Simulation summary

GGA-PBEsol predicts that PdSb$_2$ (palladium antimonide) (space group Pnnm, orthorhombic) (+2.4% uniaxial strain parallel to [010]) (remark: without LO-TO splitting) has an ω$_{max}$(Γ) of 197 1/cm.

GGA-PBEsol gives NiAg$_2$Si (nickel silver silicide) (space group I4/mmm, tetragonal) (remark: without LO-TO splitting) an ω$_{max}$(Γ) of 234 1/cm.

HSE predicts that SrPtSi$_3$ (strontium platinum silicide) (space group I4mm, tetragonal) (at a pressure of 5 GPa) has an average volume per atom of 18 Å3/atom.

optB88-vdW gives Cs2Rb2CdP2 (space group R-3m) an average volume per atom of 42 Å3/atom.